DFT results

We ran DFT (PBE) on Mg₂SiGeO₆ (Cm) and found that its lattice constant a is 11.03 Å, its lattice constant b is 2.911 Å and its lattice constant c is 6.438 Å.
When La substituting for Y in YNi2B2C (I4/mmm) (1 in 5) is calculated with DFT (PBEsol), the substitution energy is 0.72 eV.
We ran DFT (r2SCAN) on GaTe (I4/mcm) and found that its formation energy is -0.24 eV/atom. In the lab, GaTe (C2/m) shows a formation enthalpy of -78 kJ/mol (298 K, calorimetry).
We ran DFT (PBE) on Zn₅S₂Se₂Te (I4̄m2) and found that its shear modulus (Hill average) is 27.70 GPa, its Young's modulus (Hill average) is 71.72 GPa, its elastic constant C11 is 103.4 GPa, its elastic constant C12 is 26.28 GPa and its elastic constant C13 is 46.32 GPa.